DFT results

formula & symmetry & case & lab value & functional & remark & result \\
\hline
Ba2RuO5 & P4/mmm & - & - & r2SCAN & - & Neel temperature 79 K; Curie Weiss temperature -25 K; fastest magnon speed 23 km/s; slowest magnon speed 7.8 km/s \\
IrSn$_2$ & Cmce & 193Ir Mössbauer spectrum & - & r2SCAN & - & quadrupole splitting (Ir) -0.38 mm/s; field gradient Vzz (Ir) -2.43 ×10²¹ V/m²; field gradient's asymmetry (Ir) 0.27 \\
niobium(IV) oxide & P2$_1$/c & - & NbO2 (I41/a): formation enthalpy = -796.2 kJ/mol (298 K) & r2SCAN & - & energy of formation -2.75 eV/atom \\
CuSF & P-1 & - & - & r2SCAN & - & states at the Fermi level per eV per atom of its element (Cu 3d) 0.32; states at the Fermi level per eV per atom of its element (S 3p) 0.34; states at the Fermi level per eV per atom of its element (F 2p) 0.058 \\
Cs$_2$RbMnH$_6$ & I4/mmm & - & - & r2SCAN & - & energy above hull 28 meV/atom; cohesive energy 2.15 eV/atom; states at Fermi level 0.017 per eV per atom; unenhanced Sommerfeld coefficient 0.4 mJ/(mol K²); density 3.58 g/cm³ \\
PtSn$_5$ & I4/mcm & - & - & r2SCAN & - & field gradient Vzz (Pt) 7.04 ×10²¹ V/m²; field gradient's asymmetry (Pt) 0.00 \\
Cs2CrAs2 & Ibam & - & - & r2SCAN+SOC & - & orbital moments (spins along c, As) 0.012 μB; orbital moments (spins along b, Cr) -0.012 μB; orbital moments (spins along b, As) 0.014 μB \\
TbSnGe & Cmcm & $\mathrm{V_{Ge}}$[0], Ge-rich limit & - & r2SCAN & ends as Sn on Ge's site, 4.9 Å from a vacancy of Sn & defect formation energy 1.25 eV \\
Cr$_2$MnRuN & Amm2 & - & - & r2SCAN+SOC & - & orbital moments (spins along b, Cr) -0.001 μB; orbital moments (spins along b, Mn) 0.009 μB; orbital moments (spins along b, Ru) 0.055 μB; orbital moments (spins along a, Cr) -0.005 μB; orbital moments (spins along a, Mn) 0.028 μB; orbital moments (spins along a, Ru) 0.029 μB \\
K2CdP2O7 & C2/c & at 300 K & - & r2SCAN & - & four phonon percent of heat carrying phonons scattering 15; tunnelling percent of conductivity 24 \\
MgAlF$_6$ & Fm-3m & - & - & r2SCAN & - & sunlight absorbed by an opaque piece 72 %; daylight through a 10 nm film 96 % \\
KTP-type potassium germanyl phosphate & - & $\mathrm{Sb_{Ge}}$, Wyckoff 4a (0.13, 0.5, 0.56), at the chemical potential limit that most favors the defect & - & r2SCAN with HSE06 band edges & - & formation energy with Fermi level in mid gap 0.05 eV \\
VCo$_3$In$_2$ & P4/mmm & - & - & r2SCAN+SOC & - & magnetic anisotropy constant -0.47 MJ/m³; magnetic anisotropy energy -0.083 meV per magnetic atom \\
dilithium acetylide & Immm & T = 300 K & - & r2SCAN & - & median free path (heat carriers) 11 nm; median lifetime (heat carriers) 2.0 ps \\
VNi$_5$Pt$_2$ & Pbam & - & - & r2SCAN & - & field gradient Vzz (Pt) -5.10 ×10²¹ V/m²; field gradient's asymmetry (Pt) 0.30 \\
Nb2VIr & P42/mmc & - & - & r2SCAN & - & field gradient Vzz (Ir) -3.65 ×10²¹ V/m²; field gradient's asymmetry (Ir) 0.21; quadrupole coupling size (Ir) 71.9 MHz; highest NQR line (Ir) 36.2 MHz \\
Nb3V8Au & P3m1 & - & - & r2SCAN & - & field gradient Vzz (Au) 2.78 ×10²¹ V/m²; field gradient's asymmetry (Au) 0.00; quadrupole coupling size (Au) 36.7 MHz; highest NQR line (Au) 18.4 MHz \\
Y3Al2Si2 & Immm & - & - & r2SCAN & - & volume 22.1 Å³/atom \\
AlIr₂ZrSr & I4̄m2, tetragonal & Ir-193 Mossbauer data & - & r2SCAN & - & quadrupole splitting (Ir) 3.31 mm/s; field gradient Vzz (Ir) 18.7 ×10²¹ V/m²; field gradient's asymmetry (Ir) 0.97 \\
V$_4$Cr$_3$Fe & P4/mmm & - & - & r2SCAN & - & spin wave stiffness 4660 meV Å²; exchange stiffness 26 pJ/m \\
ScIr$_2$Si$_2$ & I4/mmm & - & - & r2SCAN & - & quadrupole coupling size (Ir) 42.2 MHz; highest NQR line (Ir) 21.1 MHz \\
Be2Si2AsP3 & C2 & - & - & r2SCAN+SOC & - & undoped Seebeck coefficient (600 K) -11 μV/K \\
Ba$_2$Ca$_2$BiSbS & I4mm & - & - & HSE06+SOC & - & undoped Seebeck coefficient (a, 300 K) 42 μV/K; undoped Seebeck coefficient (a, 600 K) -9 μV/K \\
K$_3$Cu$_3$As$_2$ & R-3m & holes & - & HSE06+SOC & - & Seebeck coefficient at 300 K (doping 1e+18 per cm³) 669 μV/K; Seebeck coefficient at 300 K (doping 1e+19 per cm³) 471 μV/K; Seebeck coefficient at 300 K (doping 1e+20 per cm³) 276 μV/K; Seebeck coefficient at 300 K (doping 1e+21 per cm³) 101 μV/K \\